First-principles data

formula; symmetry; theory; bulk modulus K [GPa]
ThSbTe; P4/nmm; r2SCAN; 72
BiSrK; P4/nmm; r2SCAN+rVV10; 16
CrMnO4; Cmmm; r2SCAN+U; 240
InZr6Sc; P-6m2; r2SCAN; 91